Simulation summary

H at the Σ9 symmetric tilt GB in bcc Mo with boundary plane (221) and tilt axis [1-10], solute in interstitial positions, 1.12 per nm² of boundary area; PBEsol + Landauer transport (remark: the same calculation in r2SCAN missed its lab check on pure metals' clean boundaries; may not be converged); excess specific resistance relative to the clean boundary: 0.002 fΩ m²; ASR (area-specific resistance): 0.848 fΩ m²; electron reflection coefficient R (mean): 51.2 %; G/A (Landauer): 0.6039 ×10¹⁵ S/m²
Ag at the symmetric Σ11 (113)[1-10] tilt GB in face-centered cubic Cu, on Cu sites, solute coverage 3.14 atoms/nm²; PBEsol + Landauer transport (remark: the same calculation in r2SCAN missed its lab check on pure metals' clean boundaries; may not be converged); excess specific resistance relative to the clean boundary: 0.012 fΩ m²; ASR (area-specific resistance): 0.0771 fΩ m²; electron reflection coefficient R (mean): 8.06 %; G/A (Landauer): 1.045 ×10¹⁵ S/m²
H at the symmetric tilt GB in hcp Ru with boundary plane (11-22) and tilt axis [1-100], solute in interstitial positions, 4.23 per nm² of boundary area; PBEsol + Landauer transport (remark: the same calculation in r2SCAN missed its lab check on pure metals' clean boundaries; may not be converged); excess specific resistance relative to the clean boundary: 0.005 fΩ m²; ASR (area-specific resistance): 0.399 fΩ m²; electron reflection coefficient R (mean): 40.0 %; G/A (Landauer): 1.003 ×10¹⁵ S/m²